Computed values

Compound & Symmetry & System & Functional & Electron effective mass m* [mₑ] & observed \\
\hline
24R-SiC & R3m & +3% biaxial strain in the (0001) plane & vdW-DF & 0.43 & unstrained SiC (phase not stated): electron mass 0.6 m_e \\